Simulation summary

AlSb (F-43m), Be on Al's site at the Sb core of the 30° Shockley partial, Burgers vector 1/6⟨112⟩, line along ⟨110⟩, glide plane (111), core structure: glide set, with its core atoms paired along the line, one defect per 17.5 Å of line / DFT (r2SCAN) / distance between Be and its closest neighboring atom at the core, charge -1 2.44 Å / Löwdin charge on Be at the dislocation core in charge state -1 1.30 e / distance of the lowest-energy site from the dislocation core centre, charge state -1 2.3 Å / Voronoi excess volume, before segregation, of its most favourable core site at charge -1 -0.9 %
cubic diamond (carbon), divacancy (V(C)–V(C)), net spin 1 μB at charge +1 and 2 μB at charge 0 / hybrid DFT (HSE06) (remark: the spin is unsure) / configuration-coordinate difference ΔQ between the q = +1 and q = 0 equilibrium geometries 0.40 amu^½ Å / maximum atomic displacement between charge states +1 and 0 0.04 Å
titanium disilicide (Cmcm), Br diffusing interstitially, at rest Br takes a site of Si and pushes that atom out, in the fastest direction, along [001], under 1 bar of Br2, as if the solution stayed dilute and no compound formed / r2SCAN+rVV10 + harmonic transition-state theory on rescaled r2SCAN geometries and vibrations (remark: not checked against measurements; the lowest interstitial has a host atom off its site, which may take a high barrier to reach; the small cell strains the saddle, raising its energy; one hop wasn't confirmed by a DFT saddle, so a barrier may be higher; a lower path may have been missed; reaching this path from the most stable site may cost more) / log₁₀ of the permeability Φ (atoms m⁻¹ s⁻¹) at 100 °C -102.4 / log₁₀ of the permeability Φ (atoms m⁻¹ s⁻¹) at 400 °C -49.0 / log₁₀ of the permeability Φ (atoms m⁻¹ s⁻¹) at 800 °C -24.1
hafnium diboride (P6/mmm), W interstitial (Wᵢ) / optB86b-vdW on r2SCAN geometries (remark: not checked against measurements; may not be converged with the cell's size; it pushes an atom of B off its site) / E_sol(W) vs. bulk W 13.39 eV
MgO (Fm-3m), F on O's site next to a vacancy of Mg, charge +2, spin 3/2, about C2v symmetry, nucleus: O with 5 Mg at 2.06 to 2.08 Å, 3.01 Å from the atom with the most spin, mean of 2 alike / hybrid DFT (HSE06) (remark: HSE06, which gave the structure, may spread the hole too far) / net p-electron spin within the atom's projector augmented-wave sphere 0.149 electrons
As₂Se₃ glass, reaction As-Se + HCl → As-Cl + H-Se of one molecule with one As-Se bond, at one 2.42 Å bond picked as typical, with the attacked As bonded to 3 Se, and the leaving Se to 2 As at an angle of 100° to the bond / transition-state theory on r2SCAN+rVV10 (remark: not checked against measurements; a learned potential made the glass; a higher saddle may lie on the way; no tunnelling or back reaction) / base-10 logarithm of the ZPE-inclusive rate prefactor in s⁻¹ at 900 °C 12.8
alpha-aluminium oxide (R3̄c), Ir interstitial (Irᵢ), charge +2, spin 1/2, about Ci symmetry, nucleus: Al with 6 O at 1.82 to 2.08 Å, 2.87 Å from the atom with the most spin, mean of 2 alike / hybrid DFT (HSE06) / ²⁷Al quadrupolar coupling constant -2.41 MHz / asymmetry parameter of the electric-field-gradient (EFG) tensor 0.64 / net unpaired spin inside the atomic Voronoi polyhedron -0.002 electrons / net p-electron spin within the atom's projector augmented-wave sphere -0.001 electrons
the gas-phase ligand exchange WBr5 + TiCl4 → WBr4Cl + TiBrCl3 / r2SCAN-D4//ωB97X-D3(BJ) (remark: not checked against measurements; strong spin-orbit coupling is left out) / ΔrH(298 K) -1.3 kJ/mol
rutile germanium oxide (P4₂/mnm), Fe atom occupying a Ge lattice site (Fe(Ge)), charge +1, spin 3/2, about D2h symmetry, nucleus: O with 3 Ge at 1.88 to 1.91 Å, 3.92 Å from the atom with the most spin, mean of 8 alike / hybrid DFT (HSE06) / principal component of A(¹⁷O) with the smallest absolute value 0.01 MHz / oxygen-17 hyperfine interaction tensor eigenvalue with the middle absolute value -0.01 MHz / ¹⁷O principal hyperfine coupling constant (largest in magnitude) -0.89 MHz / A_iso^core(¹⁷O) 0.11 MHz
free-standing (001) slab of polar orthorhombic (Pca21) Hf₀.₅Zr₀.₅O₂ with 6 cation layers, polar axis c, Hf and Zr in alternate planes, 1×2 cell, with 2 × (OH⁻ added on the positive face and H⁺ added on the negative face), doped with 2 Nd for Hf and 1 O vacancy per 53 Å² cell, dopants in the outermost cation layer at the polarization's positive face / r2SCAN on r2SCAN+rVV10 geometries (remark: the same calculation in r2SCAN+rVV10 missed its lab check; includes a lasting rearrangement of the host; the doped film is only metastable with the dopants in the middle; includes a rearrangement of a face with the dopants in the middle) / segregation energy relative to the film centre, negative if favourable -0.635 eV per Nd
the reaction Ir(chd)* → Ir* + chd* on Ir(100), chd: 1,3-cyclohexadiene / optB88-vdW//rev-vdW-DF2 (remark: this method puts whole depositions too far uphill) / reaction energy for separately adsorbed reactants and products -0.08 eV
near-interface Si dangling bond (back bonds to two Si, one O) with Cl added, HfO₂/SiO₂ on Si(001), 0.5 Å into the Si from interface 4, the lower (001) face of Si against SiO2 / DFT (r2SCAN) (remark: one site in one model; the site was built around H, so may be tight; a lower structure may be missing; not checked against measurements) / reaction energy ΔE for passivation with a reservoir of Cl₂ molecules (Fermi level in the middle of the silicon band gap, negative when exothermic) -3.18 eV / ΔE_pass (from HCl, 1/2 H₂ released, EF at Si midgap, negative if exothermic) -2.21 eV
the reaction RuF5* → RuF4* + F* on Ru/Si-terminated CsCl-type RuSi(110) precovered with 10.3 F per nm², 0.97 nm² cell / harmonic transition-state theory on rev-vdW-DF2 (remark: this method missed its lab check on clean surfaces' barriers; the surface itself rearranges; the layer rearranges into a lower form than its reference; an adsorbed state may be short-lived; the layer has a lower arrangement that the search missed; counts from the reactant's rearranged layer; the top may be too high, as its layer is in a higher form than the reactant's; the search may have missed a lower arrangement of the layer; may include a further rebuilding of the surface; the layer is metastable; no saddle was found on the path; may be too fast, as any rise to the separated fragments isn't counted) / log10(k1/s⁻¹), forward step, T = 200 °C 9.8 / log10(k1/s⁻¹), forward step, T = 300 °C 10.6 / log10(k1/s⁻¹), forward step, T = 400 °C 11.1
reactant complex of the gas-phase protolysis Mo((CH3)3CN)2Cl2 + HCOOH → Mo((CH3)3CN)2(HCOO)Cl + HCl, singlet / PW6B95-D3(BJ)//ωB97X-D3(BJ) (remark: not checked against measurements) / H − H(separated reactants) at 298 K -38.9 kJ/mol
bare a-InGaZnO₄, one impact of a neutral 35 eV Ar atom, incident along the normal, on a line that passes 0.86 Å from O 2.0 Å below the top and 1.02 Å from Zn 2.0 Å below the top, slab at 0 K, depths below the host's highest atom, negative above it / r2SCAN molecular dynamics (remark: one trajectory, not a mean; a learned potential made the glass) / total kinetic energy of the slab atoms after 34.2 fs 18.42 eV / total kinetic energy of the slab atoms after 54.8 fs 21.13 eV / total kinetic energy of the slab atoms after 112 fs 12.75 eV / total kinetic energy of the slab atoms after 144.1 fs 13.20 eV / total kinetic energy of the slab atoms after 174.1 fs 13.27 eV / total kinetic energy of the slab atoms after 232.9 fs 13.53 eV
single W adatom on Ag-substituted Al(111) (Ag in 1/4 of the top layer) / transition-state theory on r2SCAN+rVV10 (remark: not checked against measurements; a lower site may have been missed; the adatom is metastable, as it's lower once it enters or rearranges the surface; functionals disagree on its spin; the added element's arrangement is assumed; the prefactor is assumed, and may be tenfold off) / per-path rate constant for hopping in the lowest-barrier direction at 25 °C 650000 s⁻¹ / per-path rate constant for hopping in the lowest-barrier direction at 100 °C 2.1e+07 s⁻¹ / per-path rate constant for hopping in the lowest-barrier direction at 250 °C 1.1e+09 s⁻¹ / per-path rate constant for hopping in the lowest-barrier direction at 400 °C 1.1e+10 s⁻¹
the gas-phase protolysis HfI4 + (CH3)3CNH2 → Hf((CH3)3CNH)I3 + HI / transition-state theory with Eckart tunneling on ωB97M-V//ωB97X-D3(BJ) (remark: this method missed its lab check on rates) / log10(k∞/cm³ molecule⁻¹ s⁻¹) at 100 °C -22.1 / log10(k∞/cm³ molecule⁻¹ s⁻¹) at 200 °C -20.6 / log10(k∞/cm³ molecule⁻¹ s⁻¹) at 300 °C -19.6 / log10(k∞/cm³ molecule⁻¹ s⁻¹) at 400 °C -18.8
enol-Hacac adsorbed on clean TaC(100), coverage 0.78 per nm², intact / rev-vdW-DF2 (remark: the same calculation in r2SCAN+rVV10 missed its lab check) / adsorption energy, defined as E(adsorbate/surface) − E(surface) − E(free adsorbate) -1.73 eV
H-Ge(110) surface with each top Ge atom singly terminated, etch step (*Ge)(*GeH)2Ge• + CH2F2(g) → (*Ge)(*GeH)2GeF + CH2F(g) (the dangling bond taking F from CH2F2), 1.36 nm² cell / r2SCAN+rVV10 / change in zero-point energy from the adsorbed reactant to the transition state -0.10 eV / ΔE_ZPE of the transition state vs. separated reactants -0.08 eV / zero-point contribution to the adsorption energy of the reactant 0.02 eV / zero-point vibrational energy (ZPVE) correction to the reaction energy, with reactants and products at infinite separation -0.16 eV
the reaction Mo((CH3)3CN)2(N(CH3)2)2* → Mo((CH3)3CN)2(CH3NCH2)(N(CH3)2)* + H* on Mo(321) precovered with 7.8 O per nm², 1.67 nm² cell / harmonic transition-state theory on r2SCAN+rVV10//rev-vdW-DF2 (remark: the same calculation in rev-vdW-DF2 missed its lab check on clean surfaces' barriers; the layer rearranges into a higher form than its reference, and a lower one may exist; it may split as it lands; may be too fast, as any rise to the separated fragments isn't counted) / log10(k1/s⁻¹), forward step, T = 200 °C 6.3 / log10(k1/s⁻¹), forward step, T = 300 °C 7.5 / log10(k1/s⁻¹), forward step, T = 400 °C 8.4
solution-phase oxidation by HO₂⁻ of the Ge–Si linkage in GeH(SiH₃)F–SiH₃ (a cluster mimicking SiGe, with water as solvent), 3 further explicit waters, etchant at 1 mol/L, multistep oxidation / ωB97M-V/C-PCM//B3LYP-D4 (remark: this method missed its lab check; no saddle was found, so a constrained structure stands in for it) / Gibbs energy of the first transition state relative to the separated reactants (25 °C) 18.2 kJ/mol
zinc blende GeSi (F4̄3m), Fe atom occupying a Si lattice site (Fe(Si)), ordered model, charge -2, 4 unpaired electrons / hybrid DFT (HSE06) (remark: its small supercell probably lowers the symmetry) / radial distance R of the 4 nearest Ge atoms from Fe 2.40 Å / Fe–Ge bond-stretching force constant (4 nearest Ge neighbours) 7.3 eV/Å²
α-cristobalite SiO2(101) with 4.9 single silanols per nm², band of the O-H stretch of hydrogen-bonded OH bonded to Si (the higher in wavenumber of 2 such; one mode per cell) at the reacting site after the step Hf-O-H* + ZnEt2 → Hf-O-ZnEt* + C2H6 (earlier: HfCl4 binds at O-H and loses Cl as HCl, then H2O replaces the grafted group's Cl with OH, releasing HCl (three times)), 1.6 nm² cell / rev-vdW-DF2 (remark: not checked against measurements; the product may have lower forms) / IR band intensity per simulation cell (electric field along the surface normal) 160 km/mol
amorphous In-Ga-Zn oxide (In:Ga:Zn = 2:3:1), O atom (neighbours Ga at 1.80 Å (which has 3 O), Ga at 1.81 Å (4 O); 3.23 Å from the defect) at an O vacancy holding one H (charge 0; as H on metal; the missing O was bonded to 2 In, 1 Ga and 1 Zn; nearest metals In at 2.0 Å, Zn at 2.2 Å, Ga at 2.4 Å, In at 2.9 Å and Ga at 3.5 Å) / HSE06 on r2SCAN geometries (remark: not checked against measurements; a learned potential made the glass; it may ionize in a larger cell; this form is never the stable one in HSE06) / contact hyperfine parameter for O-17 -26.1 MHz / principal value of A(¹⁷O) with the smallest magnitude -16.2 MHz / oxygen-17 principal hyperfine parameter A of intermediate magnitude -16.6 MHz / ¹⁷O hyperfine principal value (largest in magnitude) -45.5 MHz